Calculated properties

r²SCAN run on NaSr3BiO6 (space group R-3c), at 600 K finished: lattice thermal conductivity = 1.9 W/m-K, lattice contribution to thermal conductivity in the isotopically pure limit = 1.9 W/m-K, lattice thermal conductivity of a polycrystal with 100 nm grains = 1.7 W/m-K, lattice component of thermal diffusivity = 0.75 mm²/s, CV per unit volume = 2.60 MJ/(m³ K), anharmonic linewidth/frequency (heat-capacity-weighted, %) = 6.7
r2SCAN with spin–orbit coupling run on BeSiSb2 (space group I-42d) (remark: The undoped crystal's own electrons and holes change the coefficient by 10 μV/K or more up to 10¹⁸ per cm³ at 600 K and up to 10¹⁹ at 900 K, and the second set's often at heavier doping and lower temperature too. Those values hang on the gap, and on giving electrons and holes the same relaxation time. r2SCAN usually makes a gap too narrow. HSE06 gives these bands a gap of 0.73 eV) finished: a-axis Seebeck coefficient αa (undoped, T = 300 K) = 84 μV K⁻¹, a-axis Seebeck coefficient αa (undoped, T = 600 K) = 54 μV K⁻¹, a-axis Seebeck coefficient αa (undoped, T = 900 K) = 39 μV K⁻¹, intrinsic Scc(300 K) = 306 μV K⁻¹, intrinsic Scc(600 K) = 162 μV K⁻¹, intrinsic Scc(900 K) = 113 μV K⁻¹
r2SCAN+U run on CrSO4F (space group C2/c), 300 K finished: lattice thermal conductivity = 6.1 W/m-K, lattice contribution to thermal conductivity in the isotopically pure limit = 6.1 W/m-K, lattice thermal conductivity of a polycrystal with 100 nm grains = 4.3 W/m-K, lattice component of thermal diffusivity = 2.6 mm²/s, CV per unit volume = 2.37 MJ/(m³ K), anharmonic linewidth/frequency (heat-capacity-weighted, %) = 2.3
HSE06 run on Tm2O2CN2 (space group P-3m1), hole carriers finished: absolute Seebeck coefficient S(T = 600 K) at doping level N = 1e+18 cm⁻³ = 780 μV K⁻¹, absolute Seebeck coefficient S(T = 600 K) at doping level N = 1e+19 cm⁻³ = 582 μV K⁻¹, absolute Seebeck coefficient S(T = 600 K) at doping level N = 1e+20 cm⁻³ = 384 μV K⁻¹, absolute Seebeck coefficient S(T = 600 K) at doping level N = 1e+21 cm⁻³ = 187 μV K⁻¹
r²SCAN run on ZnGeAsP (space group Cc), 600 K finished: third-order anharmonic force in classically sampled thermal configurations as a percent of the harmonic force = 23, four-phonon percentage of the total scattering rate of heat-carrying phonons = 14, coherences' conductivity κC as a percentage of total lattice thermal conductivity = 1
r²SCAN run on ScSe2 (space group C2/m), 300 K finished: third-order anharmonic force in classically sampled thermal configurations as a percent of the harmonic force = 18, four-phonon percentage of the total scattering rate of heat-carrying phonons = 4, coherences' conductivity κC as a percentage of total lattice thermal conductivity = 3
r²SCAN run on CaSrGe (space group Pnma), 300 K finished: frequency below which phonons contribute 50% of κL in 100 nm grains = 54 cm^-1, frequency below which phonons contribute 90% of κL in 100 nm grains = 114 cm^-1
r²SCAN run on PtNa2Se2 (space group Cmc2_1) finished: percentage change in lattice constant a for a volume change of 1% = 0.12, Δb/b (%) per 1% ΔV/V = 0.41, linear strain along c (%) per 1% increase in volume = 0.47
HSE06 with spin–orbit coupling run on Be5Pt (space group F-43m) finished: relaxation-time-normalized electrical conductivity of the undoped crystal at 300 K = 0.016 ×10¹⁸ per Ω m s, relaxation-time-normalized electrical conductivity of the undoped crystal at 600 K = 1.1 ×10¹⁸ per Ω m s, relaxation-time-normalized electrical conductivity of the undoped crystal at 900 K = 5.3 ×10¹⁸ per Ω m s
r²SCAN run on MoMg3O6 (space group R-3) finished: frequency ω of the strongest infrared-active mode = 598 cm^-1, band strength A of the most intense IR absorption = 2537 km/mol, sum of IR intensities = 11055 km/mol, highest polar LO phonon frequency = 814 cm^-1
r²SCAN run on Ba2Bi (space group I4/mmm) finished: ħω_ph at 50% of cumulative ρ(77 K) = 5.1 meV
r2SCAN and HSE06 run on Cu2TlO2 (space group Imma) finished: frequency ω of the strongest infrared-active mode = 458 cm^-1, band strength A of the most intense IR absorption = 620 km/mol, sum of IR intensities = 1802 km/mol, highest polar LO phonon frequency = 665 cm^-1